Simulation summary

| Formula | Space group | Method | Zero-frequency permittivity ε(0) used in polaron modelling | Mode-averaged longitudinal polar-optical phonon energy [meV] |
|---|---|---|---|---|
| tetragonal CdCrO4 | I4_1/a | r²SCAN | 15.1 | 42 |
| wurtz-kesterite Li2ZnSnS4 | - | r²SCAN | 7.4 | 44 |